Calculated properties

Task: estimate the r2SCAN+D4 result for rhombohedral Ga3Al2As4P (R3m).
Answer: directionally averaged hole effective mass (harmonic mean) 0.210 m_e

Q: What does DFT (PBEsol) give for rhombohedral Cs6OBr4 (R-3c) (-2.25% biaxial (10-10) strain at constant perpendicular cell length) (remark: doubtful)?
A: The directionally averaged hole effective mass (harmonic mean) is 5.573 m_e.

Q: What does DFT (PBE) give for rhombohedral Li7TaO6 (R3) (+0.75% [1-100] uniaxial strain)?
A: The directionally averaged hole effective mass (harmonic mean) is 1.157 m_e.

Task: estimate the GLLB-SC result for 1T-SnS2 (+1.6% biaxial (0001) strain at constant perpendicular cell length).
Answer: directionally averaged hole effective mass (harmonic mean) 0.557 m_e

Q: What does DFT (PBE) give for Ta3NbO10 (Pmm2) (+2% biaxial strain in the (100) plane)?
A: The directionally averaged hole effective mass (harmonic mean) is 1.952 m_e, the total energy per atom referenced to zero strain is 12.69 meV per atom and the ⟨σ∥⟩ (tension positive) is 7.509 GPa.

Task: estimate the DFT (PBEsol) result for tetragonal SrAl2SnO6 (I-42m).
Answer: directionally averaged hole effective mass (harmonic mean) 1.149 m_e

Q: What does DFT (PBE) give for rhombohedral MgHgSe2 (R3m) (4.5 GPa)?
A: The directionally averaged hole effective mass (harmonic mean) is 0.159 m_e.

Q: What does PBE+D3(BJ) give for orthorhombic Mo3WS8 (Imm2) (+1.5% [100] uniaxial strain)?
A: The directionally averaged hole effective mass (harmonic mean) is 0.672 m_e, the total energy per atom referenced to zero strain is 2.483 meV per atom and the uniaxial stress (+ tensile, − compressive) is 3.149 GPa.

Task: estimate the PW91 result for tetragonal AlVO4 (I-4m2) (ε_biax = -0.5% in the (100) plane).
Answer: directionally averaged hole effective mass (harmonic mean) 1.898 m_e, total energy per atom referenced to zero strain 0.536 meV per atom and ⟨σ∥⟩ (tension positive) -1.673 GPa

Task: estimate the MS2 result for monoclinic AlB2N3 (Cm) (+2.4% biaxial (001) strain at constant perpendicular cell length).
Answer: directionally averaged hole effective mass (harmonic mean) 1.088 m_e

Q: What does PBEsol+U give for Na2AuCuO4 (Amm2) (remark: doubtful: the gap is so narrow that the bands may be inverted)?
A: The directionally averaged hole effective mass (harmonic mean) is 1.988 m_e.

Task: estimate the PBEsol+D3(BJ) result for tetragonal BaO2 (applied [001]–[100] shear of +5.4%).
Answer: directionally averaged hole effective mass (harmonic mean) 3.052 m_e

Task: estimate the DFT (LDA) result for orthorhombic GaB3N2P2 (Pmm2) (2 GPa).
Answer: directionally averaged hole effective mass (harmonic mean) 0.363 m_e

Task: estimate the rev-vdW-DF2 result for Ge8SSe7 (Cm) (+0.8% biaxial strain in the (001) plane) (remark: doubtful).
Answer: directionally averaged hole effective mass (harmonic mean) 0.463 m_e

Task: estimate the rev-vdW-DF2 result for orthorhombic WMo3Te8 (Imm2) (-1.2% [010] uniaxial strain).
Answer: directionally averaged hole effective mass (harmonic mean) 1.436 m_e, total energy per atom referenced to zero strain 0.632 meV per atom and uniaxial stress (+ tensile, − compressive) -0.602 GPa

Q: What does LDA (VWN) give for orthorhombic La3NbO7 (Cmcm)?
A: The directionally averaged hole effective mass (harmonic mean) is 2.118 m_e.

Q: What does DFT (PBE) give for Y2TaAsO8 (Cm) (remark: doubtful)?
A: The directionally averaged hole effective mass (harmonic mean) is 3.197 m_e.

Q: What does DFT (r2SCAN) give for monoclinic Mg2Bi2O7 (C2/m) (remark: doubtful)?
A: The directionally averaged hole effective mass (harmonic mean) is 1.476 m_e.

Q: What does DFT (LDA) give for tetragonal Li2PCl5 (I4/m) (remark: doubtful)?
A: The directionally averaged hole effective mass (harmonic mean) is 0.212 m_e.

Q: What does DFT (PBE) give for CdZn3S2Se2 (Cmm2) (+1.6% biaxial strain in the (100) plane)?
A: The directionally averaged hole effective mass (harmonic mean) is 0.273 m_e, the total energy per atom referenced to zero strain is 3.798 meV per atom and the ⟨σ∥⟩ (tension positive) is 1.716 GPa.

Task: estimate the r2SCAN+SOC result for trigonal ScIn2BN4 (P3m1).
Answer: directionally averaged hole effective mass (harmonic mean) 0.461 m_e

Task: estimate the DFT (r2SCAN) result for Ba2LaTaO6 (R-3) (+1.5% biaxial strain in the (0001) plane) (remark: doubtful).
Answer: directionally averaged hole effective mass (harmonic mean) 2.431 m_e

Q: What does DFT (PBEsol) give for monoclinic GaBiAl2O6 (Pm)?
A: The directionally averaged hole effective mass (harmonic mean) is 2.518 m_e.

Q: What does DFT (LDA) give for a sheet of BiSbS3 (biaxial in-plane strain ε = +3%)?
A: The directionally averaged hole effective mass (harmonic mean) is 1.105 m_e.